When tetragonal Fe2CrCSn [P4/mmm] (uniaxial [001] strain of -3%) is calculated with PBEsol+DMFT, the largest long-lived d-shell local moment in the paramagnetic state is 1.179 μB, the maximum short-time (τ = 0) d-shell moment is 2.206 μB and the m*/m_band is 2.874.